[DFT-PBEsol] Pt6Zn8Al (0001) surface (R-3), thickness t = 10.3 Å: density of states N(E) averaged over approximately E_F ± 0.2 eV = 0.408 states/eV per atom
[EAM (force field)] W6Mo (C2/m), (110) surface, 8.7 Å film: surface energy = 2.82 J/m²
[DFT-PBEsol] RbK2IrH6 (Fm-3m): calculated largest spacing between adjacent energy levels near the Fermi level = 3.341 eV, calculated occupied-unoccupied gap = 3.341 eV
[SOGGA] V2Se3 (C2/m), two-dimensional (2D) nanosheet, number of layers: 2: work function φ = 4.94 eV
[vdW-DF2] Sc3Zr (110) surface (P4/mmm), thickness t = 6.8 Å: density of states N(E) averaged over approximately E_F ± 0.2 eV = 2.373 states/eV per atom
[DFT-r2SCAN] Hf2Ti2N3 (P-1), neutral Ti interstitial, 35 atoms/cell: density of states N(E) averaged over approximately E_F ± 0.4 eV = 0.413 states/eV per atom
[rev-vdW-DF2] Nb3MoAl2C2 (P3m1), Nb-site Ta (site 1 of 3), 1/12 substitution (remark: doubtful: it includes the strain energy of another functional's geometry): ΔE_sub = -0.05 eV
[DFT-HSE06] Ba2SrCaSe4 (P2/m): mean atomic volume = 32.4 Å³/atom
[HISS] Ni2Ga2Al, (11-20) thin film, slab thickness of about 8 Å, indexed in the ordered cell, Al atoms nearest the surface replaced with Si: work function φ = 5.02 eV
[DFT-HSE06] MnCo3Ga2 (Cmmm), neutral Ga-on-Mn antisite defect, 24-atom cell, μ_i = μ_i(pure element) (remark: doubtful: it includes the strain energy of another functional's geometry): formation energy E_f = 0.13 eV
[HSE03] Ba3NbFe2O9 (P-3m1): highest spin moment of any atom = 3.973 μ_B
[DFT-PBEsol] Y8GaSe4S3 (R-3m): density of states N(E) averaged over approximately E_F ± 0.4 eV = 0.361 states/eV per atom, shear modulus (VRH average) = 49.98 GPa, VRH Young's modulus = 125.5 GPa, C11 = 149.2 GPa, C12 = 43.98 GPa, C13 = 63.70 GPa
[DFT-HSE06] Sn3O4 (100) surface (Pbam), thickness t = 18.2 Å: E_vac − E_VBM = 5.59 eV
[DFT (LDA)] BaCaCoN2 (C2/m), N-site S (5-fold site), 25% S-doped: density of states N(E) averaged over approximately E_F ± 0.4 eV = 0.581 states/eV per atom, spin polarisation near the Fermi level = -19.39 %, total spin moment per cell = 1.403 μ_B, highest spin moment of any atom = 0.564 μ_B
[DFT-HSE06] ScAu4Zn3 (P4/mmm), neutral Au vacancy, 32-atom cell, from the pure elements (remark: doubtful: it includes the strain energy of another functional's geometry): formation energy E_f = 0.80 eV
[DFT-r2SCAN] Ag2SiS3 (Cmc21): conduction-band effective mass = 0.24 m_0